DFT results

DFT-PBEsol gives the band of the Si-H stretch of SiH bonded to three Si (4 modes per cell) at the reacting site after the step Si-H* + MoOCl4 → Si-MoOCl3* + HCl on H/Si(100)-(2×1) at 1 ML coverage (one H on each dimerized Si) (cell area 1.2 nm²) (remark: the product may have lower forms) an ω$_{harm}$ (intensity-weighted mean) of 2110 cm⁻¹.

DFT-PBEsol predicts that O diffusion along the Σ19 (331)[1-10] symmetric tilt grain boundary in fcc Cu (remark: the same calculation in r2SCAN missed its lab check) has an interstitial O migration energy along [1-10] of 0.15 eV and an interstitial O migration energy along [11-6] of 1.29 eV.